First-principles data

crystal & space group & system & theory & remark & result \\
\hline
hexagonal niobium diselenide (NbSe$_2$) & #194 & freestanding sheet, 2-layer & DFT-PBE & - & density of states within about 0.2 eV of the Fermi level 0.757 states/eV per atom \\
cubic Sr$_2$HfTiO$_6$ & #225 & - & DFT-PBEsol & doubtful: the cell and its end members may not have kept one structure & energy of mixing from SrTiO3 and SrHfO3 in the Pm-3m structure 4.121 meV/atom \\